RPBE-D3(0) on r2SCAN+rVV10 geometries predicts that one Si atom on free-standing monolayer h-BN with a 21.8° tilt grain boundary of pentagons and heptagons containing B–B bonds (relaxed defect asymmetric between its two sides, one designated the upper) (remark: r2SCAN+rVV10 missed the one such barrier measured; bonds of the sheet break open; partly strain, at r2SCAN+rVV10's lattice constant) has a transition-state energy for permeation relative to the free atom of 0.49 eV and a ΔE_TS (permeation, pristine-sheet adatom reference) of 1.15 eV.

RPBE-D3(0) on r2SCAN+rVV10 geometries predicts that one O atom on free-standing graphene with a divacancy whose 4 rim atoms are replaced by O (remark: r2SCAN+rVV10 missed the one such barrier measured; bonds of the sheet break open; changing places with one of the sheet's atoms may be far easier; changing places with one of the sheet's atoms is probably far easier; partly strain, at r2SCAN+rVV10's lattice constant) has a transition-state energy for permeation relative to the free atom of -2.21 eV, an energy at the through-sheet transition state with respect to half an O2 molecule of 0.68 eV and a ΔE_TS (permeation, pristine-sheet adatom reference) of -0.39 eV.

HSE06+rVV10 on r2SCAN+rVV10 geometries predicts that one V atom on free-standing monolayer 1H-WSe2 with O in place of one Se of the upper face (remark: the same calculation in r2SCAN+rVV10 missed its lab check; the path crosses beside the opening) has a transition-state energy for penetration relative to the free atom of 0.40 eV and an energy at the through-sheet saddle point with respect to an adatom on the defect-free sheet of 1.62 eV.

rev-vdW-DF2 on r2SCAN+rVV10 geometries predicts that one O atom on free-standing monolayer h-BN with a 21.8° tilt boundary of pentagons and heptagons, with B-B bonds (the relaxed defect's two sides differ, and one is called the upper) (remark: r2SCAN+rVV10 missed the one such barrier measured; bonds of the sheet break open; partly strain, at r2SCAN+rVV10's lattice constant) has a transition-state energy for permeation relative to the free atom of -4.95 eV, an energy at the through-sheet transition state with respect to half an O2 molecule of -1.89 eV and a ΔE_TS (permeation, pristine-sheet adatom reference) of -3.01 eV.

rev-vdW-DF2 on r2SCAN+rVV10 geometries gives one Ga atom on free-standing monolayer 1H-MoTe2 with two Te vacancies, one in each face and as close as they can be (remark: the same calculation in r2SCAN+rVV10 missed its lab check) a transition-state energy for penetration relative to the free atom of -1.80 eV and an energy at the through-sheet saddle point with respect to an adatom on the defect-free sheet of -0.57 eV.

rev-vdW-DF2 on r2SCAN+rVV10 geometries gives one Re atom on free-standing monolayer 1H-MoS2 with three empty S columns about one ring (remark: the same calculation in r2SCAN+rVV10 missed its lab check) a transition-state energy for penetration relative to the free atom of -6.10 eV and an energy at the through-sheet saddle point with respect to an adatom on the defect-free sheet of -4.24 eV.

HSE06+rVV10 on r2SCAN+rVV10 geometries predicts that lone In atom on a substrate-free pristine InSe single layer (remark: the same calculation in r2SCAN+rVV10 missed its lab check; may not be converged) has a transition-state energy for penetration relative to the free atom of 0.45 eV.

HSE06+rVV10 on r2SCAN+rVV10 geometries predicts that lone hafnium adatom on suspended monolayer graphene with a subnanometre one-ring pore (six C atoms removed) whose 6 edge atoms are each capped by one fluorine atom (remark: the same calculation in r2SCAN+rVV10 missed its lab check) has a transition-state energy for penetration relative to the free atom of -1.45 eV and an energy at the through-sheet saddle point with respect to an adatom on the defect-free sheet of 0.17 eV.